DFT results

According to HSE06 ΔSCF on r²SCAN+rVV10 geometries, a surface Zn atom (bonded to 3 O, and to S of the adsorbate; 1.4 Å below the adsorbate-free surface's top heavy atom) beside intact adsorbed H2S on hydroxylated wurtzite ZnO(0001), with 5.6 bridging OH per nm² (coverage 0.92 per nm²) (remark: its lab check passed, but had no case like this; the slab has an unscreened polarization field; the slab's own field lowers the top's lines by roughly 0.2 eV against the substrate's; at best metastable, as a reacted form is lower; a bond of the surface opens) has a ΔE_B(Zn 2p3/2) relative to the substrate line of 0.50 eV.